Computed values

Co2 Fe4 Ni3 Pt1 (space group Amm2) (at 3 gigapascals) was studied in PBEsol, where its atomic volume equals 11.1 Å3/atom.
Within revTPSS, Al2 Lu1 O6 Y1 (space group P-3m1) is found to have a hole effective mass (harmonic mean over directions) of 1.187 m_e.
21H-SiC (space group P3m1) (-1.5% biaxial strain in the (0001) plane) was studied in EDIP (force field), where its E_strained − E_unstrained equals 7.643 meV/atom and its mean biaxial stress (tension positive) equals -7.993 GPa.
Within MACE-MPA-0 (machine-learned potential), Al1 Co4 Ti3 (space group P4/mmm) is found to have a lowest optical phonon frequency at Γ (imaginary shown as negative) of 128.0 1/cm.
Cd2 Hg1 Pb2 Se5 (space group Cm) was studied in r²SCAN, where its electron effective mass equals 0.30 m_e.
Within BEEF-vdW, ordered Mg0.5Hg0.25Zn0.25S (space group R3m) (ordered R3m structure with 20% unlike-atom pairs) is found to have a calculated energy gap of 1.22 eV.
Within PET-OMat-S (machine-learned potential), Ba1 Cd3 Mg2 (space group P4/mmm) is found to have an atomic volume of 26.6 Å3/atom.
F6 Li1 Pt1 Rb1 (space group P312) was studied in LDA, where its formation energy from the elements equals -2.32 eV per atom.
CaAl2S4 (space group I422) was studied in PBEsol (remark: doubtful), where its hole effective mass (harmonic mean over directions) equals 1.090 m_e.
Co4 Hg1 Sc3 (space group R-3m) was studied in MS1 (remark: doubtful: it includes the strain energy of another functional's geometry), where its formation energy from the elements equals -0.21 eV per atom.
CsCoC4O4 (space group I-4) (-1.5% biaxial strain in the (001) plane, other dimensions held) was studied in HSE06, where its calculated Eg^dir equals 5.194 eV.
Rb3SbF6 (space group R3) was studied in mBJ, where its electron effective mass equals 4.98 m_e.
Within PBEsol, Lu5 S1 Sb3 (space group P63/mcm) is found to have an atomic volume of 22.7 Å3/atom.
HfMn2Ga5 (space group I4/mmm) (spins alternating (100) planes) was studied in r²SCAN, where its atomic volume equals 15.6 Å3/atom.
OsPt6Ni (space group P4/mmm) was studied in PET-OMat-S (machine-learned potential), where its lowest optical phonon frequency at Γ (imaginary shown as negative) equals 80.58 1/cm.
Within r²SCAN, Ir7In (space group Fm-3m) is found to have a longitudinal wave speed cL in a polycrystal of 5.243 km/s, a S-wave velocity of the polycrystalline material of 2.950 km/s and a θD from the mean sound velocity of 398.6 K.
Within LDA, Hf2 Se4 Ta1 Te2 (space group C2/m) (+2.25% shear, axes [010] and [001]) is found to have a mean density of states in a window of roughly ±0.2 eV centred on EF of 0.393 states/eV per atom.
Within r2SCAN+D3(BJ), Sc4SSeTe4 (space group Cm) is found to have a mean Sc-site bond distance (CN = 6) of 2.860 angstrom.
Fe2 Se4 Zn1 (space group C2/m) was studied in optB88-vdW (remark: doubtful: it includes the strain energy of another functional's geometry), where its formation energy from the elements equals -0.24 eV per atom.
Within PBEsol, Ag3 In1 Se2 (space group R32) is found to have a formation energy from the elements of -0.03 eV per atom.
Within PBEsol+DMFT, Cu5 Mg1 S5 Se1 (space group P3m1) is found to have a largest persistent d-electron local moment in the paramagnet of 0.035 μB, a maximum short-time (τ = 0) d-shell moment of 0.563 μB and a quasiparticle mass renormalisation of 1.036.
Fe2 In3 (space group P-3m1) was studied in PBEsol, where its orbital part of the moment on the most strongly magnetic element equals 0.100 μB, its VRH Poisson's ratio equals 0.344, its longitudinal wave speed cL in a polycrystal equals 4.051 km/s, its S-wave velocity of the polycrystalline material equals 1.973 km/s and its θD from the mean sound velocity equals 250.6 K.
F6 I1 Rb1 (space group R-3m) was studied in HSE06+BSE, where its EB of the lowest-lying direct exciton equals 2.396 eV, its optical gap (lowest bright exciton) equals 2.675 eV, its absorption edge at α = 10 μm⁻¹ equals 2.563 eV, its R(589 nm) equals 8.346 % and its real part of the complex refractive index at 589 nm equals 1.812.
Within HSE06, Cl6 I1 Tl1 (space group R-3m) is found to have a calculated Eg^dir of 2.889 eV.
Within MS1, RuIrO4 (space group Pmn21) (+1.2% biaxial strain in the (001) plane) is found to have an atomic volume of 10.7 Å3/atom.
Ce2 Cu1 Mg4 Pt1 (space group Amm2) was studied in PBEsol+SOC, where its magnetic moment per atom equals 0.18 μB per atom.
C8 Si6 Ta1 V1 (space group Pm) (uniaxially strained by +3% along [100]) was studied in r²SCAN, where its longest center-to-vertex distance in the Ta coordination polyhedron equals 2.098 angstrom and its mean lateral strain ε_lat equals -0.490 %.
Within r²SCAN, Al4 As1 N1 P2 (space group Pmm2) is found to have an atomic volume of 17.9 Å3/atom.
P1 Zn1 Zr3 (space group Cmcm) (using the Zr3SiP cell parameters) was studied in r²SCAN, where its mean density of states in a window of roughly ±0.2 eV centred on EF equals 0.919 states/eV per atom, its VRH shear modulus G equals 32.44 GPa, its VRH-averaged elastic modulus E equals 89.32 GPa, its VRH Poisson's ratio equals 0.377, its longitudinal wave speed cL in a polycrystal equals 5.145 km/s and its S-wave velocity of the polycrystalline material equals 2.289 km/s.
MnCu4S5 (space group I-4) was studied in HSE06, where its magnetic moment per atom equals 0.10 μB per atom.
Within MACE-MPA-0 (machine-learned potential), K2InBiBr6 (space group R3) is found to have a VRH shear modulus G of 4.96 GPa, a VRH-averaged elastic modulus E of 13.45 GPa, an elastic stiffness constant C11 of 23.94 GPa, an elastic stiffness constant C12 of 13.77 GPa, an elastic stiffness constant C13 of 12.67 GPa and an elastic stiffness constant C33 of 16.65 GPa.
Within r²SCAN, Br3 Rb1 V1 (space group P63/mmc) (uniaxially strained by -1.5% along [1-100]) is found to have a magnetic moment per atom of 0.60 μB per atom.